TiRuSi in Pnma, no. 62, Nb<sub>Ti</sub> defect, 1 in every 8 substituted by HSE06 hybrid DFT => substitution energy 0.7 eV